r2SCAN+rVV10 run on free-standing (-111) slab of monoclinic (P21/c) Hf₀.₅Zr₀.₅O₂ with 6 cation layers, Hf and Zr in alternate planes, with 2 H2O taken up on each face, doped with 1 Sr for Hf and 1 O vacancy per 44 Å² cell, dopants in the second cation layer at the face with the higher vacuum level before doping (remark: this method missed its lab check) finished: segregation energy from the film's middle (negative if favorable) = -0.188 eV per Sr